1. bare Mo(110) slab, diethylzinc adsorbed on a full inhibitor layer of aniline (bound by aniline → C6H6N* + ½ H2; 2.6 per nm²), surface cell area 1.54 nm², p = 10 Pa: transition-state theory on r2SCAN+rVV10 (remark: not checked against measurements; with estimated vibrations) log10 of the equilibrium fractional coverage by the intact molecule, ignoring reactions (250 °C) -7.5